First-principles data

gaseous HNC⁺ (doublet, cation of: hydrogen isocyanide) was studied in ωB97X-D3(BJ), where its distance between the nitrogen and carbon atoms equals 1.131 Å, its distance between the nitrogen and hydrogen atoms equals 1.021 Å and its C–N–H angle equals 180 deg.

gaseous HNC (name: hydrogen isocyanide) was studied in ωB97X-D3(BJ), where its distance between the nitrogen and carbon atoms equals 1.164 Å, its distance between the nitrogen and hydrogen atoms equals 0.998 Å and its C–N–H angle equals 180 deg.